Simulation summary

Q: What does vdW-DF-cx give for Sn2ZnCdO6 (No. 146)?
A: The electron effective mass is 0.15 m_0.

Q: What does PBE give for tantalum pentoxide (No. 12)?
A: The electron effective mass is 0.76 m_0.